Computed values

At the HSE06@PBE level, InAl2P3 in Pmm2 shows a calculated minimum vertical band gap of 2.246 eV.